Calculated properties

rhombohedral Ba3ZnSe4 [R-3c, no. 167], uniaxial [0001] strain of +1.6%; evGW@r²SCAN; calculated band gap 3.13 eV
tetragonal MoWSi4 [P4/nmm, no. 129], +1% (001) biaxial strain; PBEsol; calculated band gap 0.00 eV
SnBrI [Pnma], +1% biaxial strain in the (001) plane; evGW0@PBEsol; calculated band gap 3.37 eV
B19 TiPt [Pmma, no. 51], uniaxial [010] strain of +3%; r²SCAN; calculated band gap 0.00 eV